{"compound": "Ge", "space_group": "#227", "system": "Ge-site Se impurity at the 90-degree Shockley partial dislocation, Burgers vector 1/6⟨112⟩, line along ⟨110⟩, glide plane (111), core structure: glide set, with the double-period reconstruction, one defect per 16.1 Å of line", "method": "r²SCAN", "remark": "this method missed its lab check in Si", "dislocation binding energy with the Fermi level at the middle of the band gap, positive if attractive, defect charge +1 in the bulk and 0 at the dislocation core [eV]": 1.13, "defect–dislocation binding energy for q = 0, positive for attraction [eV]": 1.32}
{"compound": "amorphous In-Ga-Zn oxide (In:Ga:Zn = 2:1:3)", "system": "Ga atom (neighbours O at 1.81, 1.88, 2.14 and 2.14 Å; H at 1.65 Å; nearest metal Zn at 2.94 Å; 1.65 Å from the defect) at an O vacancy holding one H (charge +1; as H on metal; the missing O was bonded to 2 In, 1 Ga and 1 Zn; nearest metals Ga at 1.7 Å, In at 2.2 Å, In at 2.5 Å, Zn at 2.5 Å and Ga at 3.2 Å)", "method": "r²SCAN", "remark": "not checked against measurements; a learned potential made the glass; without the cell's charged background, about 0.2 eV higher per unit of positive charge; with the core hole its sign may differ", "Ga 1s binding energy shift in the initial-state approximation, relative to the Ga mean in the pristine film [eV]": 0.43, "initial-state Ga 1s core-level binding energy shift relative to the same atom in the defect-free structure [eV]": 0.39}
{"compound": "α-Al2O3", "space_group": "#167", "system": "tantalum on the aluminum site (TaAl), charge q = 0, 2S = 2, n_def = 1×10²⁰ cm⁻³", "method": "r2SCAN + T-matrix and Boltzmann transport", "remark": "this method missed its lab check; leaves out scattering by the defect's spin or reorientation; may not be converged in the phonon mesh", "300 K lattice thermal conductivity k_⊥c [W/(m K)]": 24.0, "c-axis lattice thermal conductivity κ_L at 300 K [W/(m K)]": 24.7}
{"compound": "two-atom system of uncharged La and Pb in free space", "system": "lowest state found, E(AB) − E(A) − E(B)", "method": "scalar-relativistic ωB97M-V", "remark": "not checked against measurements", "pair interaction energy at an interatomic distance of 0.9 Å [eV]": 602.4, "pair interaction energy at an interatomic distance of 1 Å [eV]": 383.5, "pair interaction energy at an interatomic distance of 1.1 Å [eV]": 249.3}